Crystal & System & Theory & Remark & Result \\
\hline
gaseous WOBr2 & name: dibromooxotungsten & ωB97X-D3(BJ) & a ground state's spin is unsure & harm. freq. (mode 1/6, ascending) 68 cm^-1; harm. freq. (mode 2/6, ascending) 93 cm^-1; harm. freq. (mode 3/6, ascending) 176 cm^-1; harm. freq. (mode 4/6, ascending) 265 cm^-1; harm. freq. (mode 5/6, ascending) 310 cm^-1; harm. freq. (mode 6/6, ascending) 1087 cm^-1 \\
polar orthorhombic (Pca21) HfO2 with V on 6.25% of the cation sites and N on 3.12% of the anion sites & stress-free, one quasi-random Hf30V2O62N2 cell & r²SCAN+rVV10 & not checked against measurements & a 5.242 Å; b-axis length 4.999 Å; unit-cell edge c 5.035 Å \\
wurtzite ZnO & tin–sulfur defect pair (Sn$_\text{Zn}$–S$_\text{O}$), charge +2, C3v symmetry, atom: the defect's S, with 3 Zn and 1 Sn as neighbours & r2SCAN & further local modes may be missing & maximum eigenvalue of the atom's 3×3 on-site Hessian block (all other atoms frozen) 13.8 eV/Å²; second-largest eigenvalue of the single-atom Hessian (all other atoms frozen) 11.3 eV/Å²; minimum principal value of the onsite force-constant tensor Φ$_{ii}$ (all other atoms clamped) 11.3 eV/Å² \\
a-Al$_{2}$O$_{3}$ with a surface OH coverage of 7.2 per nm² & reaction O-[C4H12NSi]* + MoOCl4 → O-MoOCl3* + [C4H12NSi]Cl at a full inhibitor layer of bis(dimethylamino)dimethylsilane (bound by SiMe2(NMe2)2 + H* → SiC4H12N* + C2H7N; 1.8 per nm²), less one molecule per cell,, 1.11 nm² cell, gas at 10 Pa & transition-state theory on optB88-vdW//r²SCAN+rVV10 & not checked against measurements; an unconfirmed saddle; one patch of a glass that a learned potential made; other bonds change too; the slab has a lower form; with estimated vibrations & common logarithm of the net per-site reaction rate in s⁻¹ at 250 °C, competition from other reactions ignored 4.1; common logarithm of the net per-site reaction rate in s⁻¹ at 400 °C, competition from other reactions ignored 3.7; common logarithm of the net per-site reaction rate in s⁻¹ at 550 °C, competition from other reactions ignored 3.0 \\
clean cobalt (0001) surface & reaction Ru(EtCp)2 → Ru(EtCp)* + EtCp* (Ru(EtCp)2 = bis(ethylcyclopentadienyl)ruthenium), 0.84 nm² cell & optB88-vdW//r²SCAN+rVV10 & r2SCAN+rVV10 missed its lab check on barriers; a higher saddle may lie on the way; a lower, reacted state exists; crowded by its periodic images & E$_{a}$ from the adsorbed state 0.68 eV \\
amorphous SiOCN with 11 at.% H (Si$_{40}$O$_{40}$N$_{18}$C$_{10}$H$_{14}$ model) & reaction Si-C + NH3 → Si-NH2 + H-C of one molecule with one Si-C bond, at one 1.89 Å bond picked for a low transition state, with the attacked Si bonded to 2 O, 1 N and 1 C, and the leaving C to 2 H and 2 Si at angles of 101°, 111° and 118° to the bond & r²SCAN+rVV10 & this method missed its lab check on reaction energies; the glass is a bond-switching model & net reaction energy E$_{rxn}$ (reference: molecule in vacuum and empty glass matrix, negative values favorable) -1.03 eV \\
a-InGaO (In:Ga = 3:1) & In atom (neighbours O at 2.05, 2.15, 2.19, 2.19, 2.35 and 2.64 Å; nearest metal Ga at 3.04 Å; 3.16 Å from the defect) at interstitial H (charge +1; as a hydroxyl; nearest metals In at 2.5 Å, In at 2.7 Å, In at 2.7 Å, Ga at 2.8 Å and Ga at 2.9 Å) & r2SCAN & not checked against measurements; a learned potential made the glass; includes a lasting rearrangement of the glass; without the cell's charged background, about 0.2 eV higher per unit of positive charge; with the core hole its sign may differ & initial-state ΔBE(In 1s) vs. the In mean in the defect-free film 0.17 eV; initial-state ΔBE(In 1s) vs. the same atom without the defect 0.24 eV \\
the gas-phase reaction Hf(OtBu)4 → Hf(OH)(OtBu)3 + Me2C=CH2 & - & transition-state theory on ωB97M-V//PBE0-D3(BJ) & not checked against measurements & decadic logarithm of k∞ in s⁻¹ at a temperature of 200 °C -15.8; decadic logarithm of k∞ in s⁻¹ at a temperature of 300 °C -10.9; decadic logarithm of k∞ in s⁻¹ at a temperature of 400 °C -7.4 \\
zincblende GaAs & gallium-site vacancy (V$_\text{Ga}$), net spin 3 μB at charge 0 and 2 μB at charge -1 & r2SCAN & the spin is unsure; such values missed their lab check & ħΩ (charge 0, 0/-1 configuration coordinate) 11 meV; Franck–Condon shift d$_{FC}$ in charge state -1, from the geometry of charge state 0 0.23 eV; Huang–Rhys factor S for relaxation in charge state -1 from the geometry of charge state 0 17; ħΩ (charge -1, 0/-1 configuration coordinate) 13 meV \\
reaction Rh(CH$_{2}$CHCH$_{2}$)$_{2}$* + H* → Rh(CH$_{2}$CHCH$_{2}$)* + CH$_{3}$CHCH$_{2}$* on the Al/Rh-terminated RhAl(110) surface & - & harmonic transition-state theory on r²SCAN+rVV10//rev-vdW-DF2 & the same calculation in rev-vdW-DF2 missed its lab check on barriers & lg(k$_{f}$/s⁻¹) at 200 °C, site-normalised, unit coverages 2.7; lg(k$_{f}$/s⁻¹) at 300 °C, site-normalised, unit coverages 4.7; lg(k$_{f}$/s⁻¹) at 400 °C, site-normalised, unit coverages 6.0; lg(k$_{rev}$/s⁻¹) at 300 °C, site-normalised, unit coverages 7.6 \\
Σ29 (520)[001] symmetric tilt grain boundary in bcc W & - & PBEsol+SOC + Landauer transport & the same calculation in r2SCAN missed its lab check & specific resistance (resistance × area) 1.55 fΩ m²; mean electron reflection probability 55.3 %; Landauer conductance per unit area 0.3581 ×10¹⁵ S/m² \\
m-ZrO$_{2}$ & copper on the zirconium site (Cu$_\text{Zr}$), charge 0, spin 1/2, about C1 symmetry, nucleus: Zr with 7 O at 2.04 to 2.27 Å, 4.74 Å from the atom with the most spin & r²SCAN on HSE06 geometries & hardly checked against measurements for such a metal; the isotropic part is numerically unsure by about 3 MHz; the isotropic part lacks core polarization; in a test radical the isotropic part was over 25% off the all-electron value & ⁹¹Zr Fermi contact term A$_{iso}$ -3.24 MHz \\